DFT results

r2SCAN meta-GGA gives SbBO<sub>4</sub> [I-4] a formation energy of -1.74 eV atom⁻¹.
r2SCAN meta-GGA predicts that Nb5B8Cl2 [R-3m] has a smallest principal value of the plasma frequency tensor of 1.20 eV, a highest Drude plasma frequency along any direction of 6.16 eV, a root mean square Fermi velocity of 5.74 10⁵ m/s, a resistivity scaling figure of merit ρ<sub>0</sub> × λ of 12.1 10⁻¹⁶ Ω m², a resistivity times electron mean free path along the axis where the product is smallest of 8.4 10⁻¹⁶ Ω m² and a ρλ figure of merit along the least favorable axis of 118.6 10⁻¹⁶ Ω m².
PBEsol, quasi-harmonic to first order gives YRhP [P6<sub>3</sub>/mmc] an average Grüneisen parameter at room temperature (PBEsol) of 1.38, a thermal pressure coefficient αK_T at room temperature (PBEsol) of 2.99 MPa/K, an α<sub>a</sub> at room temperature (PBEsol) of 6.0 ×10⁻⁶ K⁻¹, a CTE along b at room temperature (PBEsol) of 6.0 ×10⁻⁶ K⁻¹ and a PBEsol linear thermal expansion coefficient along the c axis at room temperature of 12.0 ×10⁻⁶ K⁻¹.
r2SCAN+rVV10 predicts that La3CuSiSe7 [P63] has a volume per atom of 25.3 A^3/atom.
r2SCAN, of the electrons alone, at long wavelengths gives SbPO<sub>4</sub> [P2<sub>1</sub>/m] an optical birefringence of 0.165 and a refractive index of 1.872.
HSE06 hybrid DFT predicts that SrPb<sub>2</sub>F<sub>6</sub> [Immm] has a static dielectric constant of 25.1.
r2SCAN meta-GGA predicts that CaGa<sub>2</sub>Te<sub>4</sub> [I422] has a calculated E<sub>g</sub> of 0.52 eV.
derived from r2SCAN and from harmonic phonons (PBEsol) predicts that L21 Ni<sub>2</sub>ZrGa has a harmonic heat capacity at 298 K by PBEsol, per volume of 2.83 MJ/(m³·K).
HSE06 hybrid DFT gives CsMnBi [P4/nmm] a calculated smallest valence-to-conduction band separation at the same k-point of 1.27 eV.
r2SCAN meta-GGA predicts that Ca<sub>3</sub>H(BH<sub>4</sub>)<sub>2</sub>As [P2<sub>1</sub>] has a formation energy of -0.59 eV atom⁻¹.
anisotropic Eliashberg theory in r2SCAN predicts that LaRu<sub>2</sub>Ga<sub>2</sub>B [P4/mmm] has an anisotropic Migdal–Eliashberg critical temperature T<sub>c</sub> calculated with r²SCAN of 0.0 K.
HSE06 hybrid DFT predicts that RbTlCl2 [P4/mmm] has a calculated E<sub>g</sub> of 4.42 eV.